DFT results

Crystal  Symmetry  Theory  Basal-plane resistivity due to electron-phonon scattering at 300 K [μΩ·cm]  Phonon-limited resistivity along the c axis at 300 K [μΩ·cm]  Electron-phonon coupling strength λ  Mean free path of electrons at 300 K [nm]  observed
gamma-TiAl  P4/mmm  PBEsol  16.74  31.47  0.439  5.095  TiAl (phase not stated): resistivity 48.5 μΩ cm (fused sample)